Simulation summary

Compound  Symmetry  Theory  Remark  net magnetization [μB/atom]
Pt8Ta  I4/mmm  r2SCAN meta-GGA  -  0.0
RuZr2  Fd-3m  r2SCAN meta-GGA  -  0.0
ZnErCsTe3  Cmcm  r2SCAN meta-GGA  4f moments left out  0.0
L11 CuNi  -  r2SCAN+rVV10  the magnetic order is undecided  0.0
BiAuPd2  Fm-3m  r2SCAN+rVV10  -  0.0
Cu6Ge  R-3  r2SCAN meta-GGA  -  0.0
ilmenite-type MgSnO3  R-3  r2SCAN meta-GGA  -  0.0
ZnTiNb2O8  Cm  r2SCAN meta-GGA  -  0.0